Formula & Symmetry & Functional & Mass per unit volume [g/cm3] & Average nearest-neighbor distance ⟨d$_{NN}$⟩ [Å] & a-axis lattice constant [Å] & Unit cell dimension c [Å] & Average distance from the Al site to its 8 nearest neighbors [Å] \\
\hline
Sc$_{3}$Zn$_{2}$Al & #164 & r²SCAN & 4.313 & 2.877 & 4.733 & 5.807 & 2.916 \\